First-principles data

scalar-relativistic ωB97M-V run on isolated neutral S–Tl diatomic system, lowest-energy spin-unrestricted solution found (remark: unlike r2SCAN's) finished: 2M_S at R = 0.3 Å = 1, 2M_S at R = 0.35 Å = 1
scalar-relativistic r2SCAN run on isolated neutral Br–I diatomic system, lowest-energy spin-unrestricted solution found finished: 2M_S at R = 2.2 Å = 0.00, 2M_S at R = 2.4 Å = 0.00